a collision-limit estimate on ωB97M-V//PBE0-D3(BJ) gives the gas-phase reaction Cu(dmae) → Cu + dmae (dmae: 2-dimethylaminoethoxo) (remark: not checked against measurements) a log10 of an upper bound on the high-pressure rate constant in s⁻¹ at 200 °C of -16.1, a log10 of an upper bound on the high-pressure rate constant in s⁻¹ at 300 °C of -10.3 and a log10 of an upper bound on the high-pressure rate constant in s⁻¹ at 400 °C of -6.3.